DFT results

At the DFT (r2SCAN) level, La$_5$MgRe$_3$O$_{16}$(001) (space group P$\bar{1}$) (terminated by a half layer of La over O) shows a shift of the outer La atoms toward the vacuum, relative to the slab midplane of -0.62 angstrom. At the r2SCAN+U level, Ba$_2$CrO$_4$(100) (space group Pnma) (terminated by Ba over 3 O, Cr and BaO) shows a shift of the outer Ba atoms toward the vacuum, relative to the slab midplane of -0.09 angstrom. At the r2SCAN+rVV10 level, BiIn$_2$Te$_4$(100) (space group P4/nnc) (terminated by Te over Te and BiIn$_2$) shows a shift of the outer Te atoms toward the vacuum, relative to the slab midplane of -0.21 angstrom. At the DFT (r2SCAN) level, the (111) surface of Zr2Ir6B (space group Fm-3m) (ending in ZrIr3 over B) shows a shift of the outer Zr atoms toward the vacuum, relative to the slab midplane of 0.00 angstrom and a shift of the outer Ir atoms toward the vacuum, relative to the slab midplane of -0.10 angstrom. At the DFT (r2SCAN) level, lithium zinc phosphate(100) (space group Pna2$_1$) (terminated by LiZnO$_2$ over O) shows a shift of the outer Zn atoms toward the vacuum, relative to the slab midplane of -0.46 angstrom and a shift of the outer Li atoms toward the vacuum, relative to the slab midplane of -0.10 angstrom. At the r2SCAN+U level, FeTi$_2$O$_2$(PO$_4$)$_2$(100) (space group P2$_1$/c) (terminated by a half layer of Fe over O) shows a shift of the outer Fe atoms toward the vacuum, relative to the slab midplane of -0.83 angstrom. According to r2SCAN+rVV10, the (021) facet of AuClTe2 (space group Cmcm) (top layer Cl, then Te) has a shift of the outer Cl atoms toward the vacuum, relative to the slab midplane of -0.29 angstrom. At the r2SCAN+rVV10 level, the (110) surface of La3GaO (space group Pm-3m) (ending in half a plane of La over LaGaO) shows a shift of the outer La atoms toward the vacuum, relative to the slab midplane of -0.37 angstrom. According to DFT (r2SCAN), Sc$_3$Ni$_2$Si$_3$(010) (space group Cmcm) (terminated by 2 Sc over 2 Si) has a shift of the outer Sc atoms toward the vacuum, relative to the slab midplane of -0.11 angstrom. According to r2SCAN+rVV10, the (110) surface of CaSb2F8 (space group C2/m) (ending in F over F and Sb) has a shift of the outer F atoms toward the vacuum, relative to the slab midplane of -1.55 angstrom. At the DFT (r2SCAN) level, TcAl$_6$(110) (space group Cmcm) (terminated by Al over 2 Al) shows a shift of the outer Al atoms toward the vacuum, relative to the slab midplane of -0.10 angstrom. According to DFT (r2SCAN), BaBiBS$_4$(100) (space group C2/m) (terminated by S over Bi) has a shift of the outer S atoms toward the vacuum, relative to the slab midplane of 0.10 angstrom. At the DFT (r2SCAN) level, Y$_4$Hf$_3$O$_{12}$(112) (space group P$\bar{1}$) (terminated by O over O and 4 O) shows a shift of the outer O atoms toward the vacuum, relative to the slab midplane of -0.38 angstrom. At the r2SCAN+rVV10 level, Y$_6$AsP$_2$Te$_3$(001) (space group C2/m) (terminated by a half layer of Te over 3 Y) shows a shift of the outer Te atoms toward the vacuum, relative to the slab midplane of -0.02 angstrom. At the DFT (r2SCAN) level, YGe(103) (space group I4$_1$/amd) (terminated by Y over Y and 2 Ge) shows a shift of the outer Y atoms toward the vacuum, relative to the slab midplane of -0.15 angstrom. At the DFT (r2SCAN) level, K$_2$In$_2$B$_2$P$_4$O$_{16}$(OH)$_2$(120) (space group P$\bar{1}$) (terminated by O over O and O) shows a shift of the outer O atoms toward the vacuum, relative to the slab midplane of -0.29 angstrom. At the r2SCAN+U level, MnSnF$_4$(001) (space group P$\bar{1}$) (terminated by Sn over 2 F) shows a shift of the outer Sn atoms toward the vacuum, relative to the slab midplane of -0.23 angstrom. According to DFT (r2SCAN), the (011) surface of La3Au4Zn4 (space group Immm) (ending in LaZn over Au) has a shift of the outer Zn atoms toward the vacuum, relative to the slab midplane of -0.25 angstrom and a shift of the outer La atoms toward the vacuum, relative to the slab midplane of -0.15 angstrom. At the r2SCAN+rVV10 level, Rb$_4$P$_{21}$I(110) (space group Cmcm) (terminated by a half layer of P over I) shows a shift of the outer P atoms toward the vacuum, relative to the slab midplane of 0.15 angstrom. At the DFT (r2SCAN) level, niobium digermanide(0001) (space group P6$_2$22) (terminated by NbGe$_2$ over NbGe$_2$) shows a shift of the outer Nb atoms toward the vacuum, relative to the slab midplane of -0.10 angstrom and a shift of the outer Ge atoms toward the vacuum, relative to the slab midplane of 0.17 angstrom. At the DFT (r2SCAN) level, IrGe$_2$(20$\bar{1}$) (space group C2/m) (terminated by Ge over Ge and Ir) shows a shift of the outer Ge atoms toward the vacuum, relative to the slab midplane of 0.01 angstrom. According to r2SCAN+rVV10, Nb$_7$S$_{12}$(001) (space group C2/m) (terminated by 3 S over 3 Nb) has a shift of the outer S atoms toward the vacuum, relative to the slab midplane of 0.00 angstrom. According to DFT (r2SCAN), the (001) surface of Ca3Zn2Sn4 (space group C2/m) (ending in ZnSn over Ca) has a shift of the outer Sn atoms toward the vacuum, relative to the slab midplane of 0.25 angstrom and a shift of the outer Zn atoms toward the vacuum, relative to the slab midplane of -0.64 angstrom. According to DFT (r2SCAN), V$_4$SiSb$_2$(100) (space group I4/mcm) (terminated by a half layer of Sb over V, a half layer of Sb and V) has a shift of the outer Sb atoms toward the vacuum, relative to the slab midplane of -0.02 angstrom.